Calculated properties

- monoclinic Dy2O3 in C2/m, Nd on Dy's site, site 4i at 0.14 0 0.49, in the growth that favours it most: r2SCAN with HSE06 band edges (remark: further charges may be stable) ΔEf(q = +2) with the Fermi energy at the VBM -0.20 eV, ΔEf(q = +1) with the Fermi energy at the VBM -0.63 eV, ΔEf(q = 0) with the Fermi energy at the VBM 0.03 eV
- NiAuIn2(10-11) slab in P-3m1, #164, terminated by a half-occupied layer of Ni over In: r2SCAN WF 4.1 eV
- Ba4NS in C2/m, #12: r2SCAN+rVV10 net magnetisation M of the isolated layer 1.69 μB per formula unit, out-of-plane distance between a layer's outermost nuclei 3.30 Å, d_interlayer (bulk) 7.54 Å, min. interlayer contact length 4.35 Å
- La3SbS6 in Cmc2_1, #36, antimony-site tellurium (Te_Sb), in the growth limit that most favours this defect: r2SCAN+rVV10 with HSE06 band edges formation energy ΔEf with the Fermi level at the center of the bandgap 0.55 eV